{"compound": "the aqueous cleavage of the Si-N bond of Si(OH)3-NH2 (a cluster model of silicon nitride) by HF2⁻", "system": "1 further explicit water, etchant at 1 mol/L, associative path", "method": "ωB97M-V/C-PCM//B3LYP-D4", "remark": "this method missed its lab check; with so few waters the separated reactants lie too high, so the etchant seems too reactive", "Gibbs free energy of association of the separated reactants into the reactant complex at 25 °C [kJ mol⁻¹]": 6.6, "free energy of TS1 (Si–F formation with H transfer) relative to the isolated reactants at 25 °C [kJ mol⁻¹]": 52.9, "G_rel of the 1st intermediate (adduct, T = 25 °C, referenced to separated reactants) [kJ mol⁻¹]": 27.4, "relative Gibbs energy of TS2 (2 H transfers, 25 °C, separated reactants = 0) [kJ mol⁻¹]": 48.7, "G_rel of intermediate 2 (adduct, 25 °C, reference: reactants at infinite separation) [kJ mol⁻¹]": -11.2, "ΔG(TS3, Si–N cleavage) vs. separated reactants at 25 °C [kJ mol⁻¹]": -5.7}
{"compound": "the aqueous cleavage of the Si-C bond of SiF3-CH2Si(OH)3 (a cluster model of SiC or SiCO) by OH⁻", "system": "3 further explicit waters, etchant at 1 mol/L, associative path", "method": "ωB97M-V/SMD//B3LYP-D4", "remark": "this method missed its lab check", "Gibbs free energy of association of the separated reactants into the reactant complex at 25 °C [kJ mol⁻¹]": -13.2, "Gibbs energy of the first transition state relative to the separated reactants (2 Si-O bonds form and H transfer, 25 °C) [kJ/mol]": 36.4, "free energy of the adduct intermediate relative to the isolated reactants at 25 °C [kJ mol⁻¹]": -21.5, "ΔG of TS2 vs. separated reactants (Si–C cleavage + H transfer, 25 °C) [kJ mol⁻¹]": 74.6, "Gibbs free energy change from the separated reactants to the product complex at 25 °C [kJ mol⁻¹]": -157.6}
{"compound": "Ge–H bond-breaking reaction in the aqueous acid hydrolysis of GeH3-H by H3O⁺", "system": "3 extra explicit H2O, [etchant] = 1 M, direct route, no adduct", "method": "PBE0-D3(BJ)/SMD//B3LYP-D4", "remark": "this method missed its lab check", "Gibbs free energy of association of the separated reactants into the reactant complex at 25 °C [kJ mol⁻¹]": 29.3, "G(TS) − ΣG(isolated reactants) at 25 °C for Ge–O formation and Ge–H scission with transfer of 2 H [kJ mol⁻¹]": 139.3, "Gibbs free energy change from the separated reactants to the product complex at 25 °C [kJ mol⁻¹]": 29.8}
{"compound": "the aqueous cleavage of the W-N bond of WO2(OH)-NHWO2OH (a cluster model of the oxidised surface of a nitride of W) by HF2⁻", "system": "3 further explicit waters, etchant at 1 mol/L, a path on which the metal first binds the new group", "method": "LC-ωPBE-D3(BJ)/SMD//B3LYP-D4", "remark": "this method missed its lab check; includes the metal's uptake of water; the metal may hold too few waters; forms with a further bridge, which can be much lower, were left out", "Gibbs free energy of association of the separated reactants into the reactant complex at 25 °C [kJ mol⁻¹]": -60.7, "free energy of TS1 (W–F formation with H transfer) relative to the isolated reactants at 25 °C [kJ mol⁻¹]": -41.3, "intermediate free energy referenced to the free reactants (bond not yet broken, entering group other than water bonded to the metal, 25 °C) [kJ mol⁻¹]": -95.6, "Gibbs free energy change ΔG on going from the separated reactants to the second TS (W–N scission) at 25 °C [kJ mol⁻¹]": -61.4, "Gibbs free energy change from the separated reactants to the product complex at 25 °C [kJ mol⁻¹]": -169.0}